DFT-r2SCAN run on C8H9NSe (No. 2), under 0.5 GPa pressure finished: calculated electronic band gap = 2.20 eV
SevenNet-0 (machine-learned potential) run on PbSnCdSe3 (No. 44) (remark: without LO-TO splitting) finished: highest-frequency Γ mode without LO–TO splitting = 137 cm^-1
DFT-PBEsol run on IrAlCoCu (P3m1) finished: atomic volume = 12.6 Å³/atom
DFT-HSE06 run on AuCu2GaS4 (No. 121), -2% equibiaxial strain in (001) finished: calculated electronic band gap = 0.00 eV
revM06 run on BaLa2FeS5 (No. 140), in the ferromagnetic phase finished: magnetization M = 0.44 Bohr magnetons per atom
SCAN+rVV10 run on MnPdPtO6 (P-31c), no spin finished: atomic volume = 10.9 Å³/atom
DFT-r2SCAN run on ordered Mg0.25Cd0.5Zn0.25Te (No. 160), biaxially strained by -2.25% in the (0001) plane, cell otherwise fixed finished: calculated lowest direct bandgap = 1.426 eV
PET-OMat-S (machine-learned potential) run on Nb3Mo2Cu (No. 123) finished: wavenumber of the lowest-lying optical phonon at the Brillouin zone centre (negative if imaginary) = 77.34 cm^-1
DFT-HSE06 run on SrMg2Ag4 (I4/mmm), +3% uniaxial strain along [110], other dimensions held (remark: doubtful) finished: DOS near E_F (about ±0.2 eV) = 0.220 states/eV per atom
DFT-PBEsol run on LiHf3O6 (No. 8) finished: DOS near E_F (about ±0.2 eV) = 0.338 states/eV per atom
WC run on Ca2MgS3 (P-3m1) finished: calculated electronic band gap = 2.39 eV
rVV10 run on CS2 (No. 194), under 1.5 GPa pressure finished: DOS near E_F (about ±0.2 eV) = 0.691 states/eV per atom, H − H(P42/mnm) = 1397 meV per atom
DFT-PBEsol run on TiMnCo4Pb2 (No. 129) finished: wavenumber of the lowest-lying optical phonon at the Brillouin zone centre (negative if imaginary) = 55.91 cm^-1
DFT-HSE06 run on ZnAsP (No. 5), using the HgAsP cell parameters (remark: doubtful) finished: DOS near E_F (about ±0.2 eV) = 0.248 states/eV per atom
SevenNet-l3i5 (machine-learned potential) run on SnCl2 (No. 164) (remark: doubtful: it includes the strain energy of another functional's geometry) finished: relative energy E_rel (reference: Pnma structure) = 19.09 meV per atom
MACE-MPA-0 (machine-learned potential) run on Ba2PtHgN (No. 123) (remark: without LO-TO splitting) finished: highest-frequency Γ mode without LO–TO splitting = 673 cm^-1
SevenNet-l3i5 (machine-learned potential) run on Heusler MnPd2In, +1% equibiaxial strain in (001) finished: strain energy per atom = -0.251 meV per atom, average of the two in-plane principal stresses (tension taken as positive) = -0.228 GPa
PET-OMAD-S (machine-learned potential) run on ordered In0.75Al0.25P0.75Sb0.25 (No. 6) finished: wavenumber of the lowest-lying optical phonon at the Brillouin zone centre (negative if imaginary) = 34.82 cm^-1
PET-OMat-S (machine-learned potential) run on NiAlAsSe (No. 160) (remark: without LO-TO splitting) finished: highest-frequency Γ mode without LO–TO splitting = 344 cm^-1
DFT-PBEsol run on ordered KLi2Sb0.5As0.5 (No. 25) finished: calculated lowest direct bandgap = 0.719 eV
DFT-PBEsol run on ordered Mg0.5Hg0.5S (No. 15) (remark: doubtful) finished: hole effective mass (harmonic mean over directions) = 0.910 m₀
DFT-r2SCAN run on Rb2NiCl5 (No. 107) finished: Debye temperature from elastic wave velocities = 169.4 K
DFT-PBEsol run on CaS2O5 (No. 15), using the CaSe2O5 cell parameters finished: m_e* = 2.06 m₀
DFT-HSE06 run on Zn2Cd4Se3Te3 (Cm) finished: crystal density = 5.547 g/cm^3, average nearest-neighbor distance = 2.595 Å, lattice parameter a = 7.615 Å, lattice constant b = 13.20 Å, unit-cell parameter c = 7.586 Å, conventional unit-cell parameter β = 109.5 deg